Computed values

Ta substituting for Al at the Σ3 (111)[1-10] symmetric tilt grain boundary in IrAl with the CsCl structure, site of lowest segregation energy, one solute atom per 0.62 nm² / DFT-r2SCAN / smallest Ta-Ir spacing around the Ta solute 2.75 Å / smallest Ta-Al spacing around the Ta solute 3.15 Å / net atomic charge of the Ta solute (Bader) 1.68 e / Voronoi polyhedral volume of the Ta solute atom 17.4 Å³